{"formula": "MgLaYO4", "sg": "#39", "xc": "HSE06", "theoretical band gap [eV]": 5.38}
{"formula": "BeCd3S4", "sg": "#121", "xc": "r2SCAN-L", "theoretical smallest direct gap [eV]": 1.903}